[r²SCAN] Cu8In(411) surface (#139): surface energy σ = 1.41 J m-2
[r²SCAN] GdYCo4B4 (P4/mmm) (remark: the magnetic order is undecided): magnetization M = 0.00 Bohr magnetons per atom
[HSE] MgBeTe2 (#122): theoretical min. direct gap = 2.90 eV, theoretical E_gap with SO coupling = 2.62 eV
[Boltzmann equation in r2SCAN+rVV10] Ga4SnSb2Se (#121), temperature: 300, grain: 1: isotropic average of the lattice thermal conductivity tensor at 300 K (Boltzmann transport, r2SCAN meta-GGA) = 11.02 W/m-K, lattice contribution to the thermal conductivity along the least conducting axis at 300 K, calculated by solving the BTE with the r²SCAN functional = 9.66 W/m-K, max-to-min anisotropy ratio of the phonon thermal conductivity at 300 K from r²SCAN BTE calculations = 1.21, ⟨Γ/ω⟩ (phonon BTE, r2SCAN, 300 K) = 0.77 %, ratio of coherence conductivity κc to total lattice thermal conductivity κL at 300 K (BTE with the r2SCAN functional) = 0.87 %, κl,avg at T = 300 K and grain size d = 1 nm from r²SCAN Boltzmann transport calculations = 0.461 W/m-K
[r²SCAN] Ni5Al6 (P-3m1): theoretical band gap = 0.00 eV
[r²SCAN] MgZr4N5 (#87): magnetization M = 0.00 Bohr magnetons per atom
[r²SCAN] Ga2GeSe (I-42d): mass density = 5.09 g/cc, energy above the convex hull of competing phases = -6 meV atom⁻¹, cohesive energy of the solid = 3.37 eV/atom
[HSEsol] Sn2MoO6 (#136): theoretical min. direct gap = 1.81 eV, theoretical E_gap with SO coupling = 1.81 eV, mass density = 6.84 g/cc, energy above the convex hull of competing phases = 48 meV atom⁻¹
[the Bethe-Salpeter equation for an X-ray absorption spectrum (on r2SCAN's bands)] aluminum oxyfluoride (#62) (remark: at one of O's 2 sites): X-ray absorption cross section at the first maximum of the oxygen K edge from the Bethe–Salpeter equation = 1.86 Mb
[r²SCAN] In2Si2O7 (P21/c): optical dielectric constant calculated with r2SCAN = 3.25
[r²SCAN] Ti2Mo2C3 (C2/m), (101) surface: vacuum work function = 4.10 eV
[anisotropic Eliashberg theory in r2SCAN] SrPd4As2 (#136): anisotropic Migdal–Eliashberg critical temperature Tc calculated with r²SCAN = 0.1 K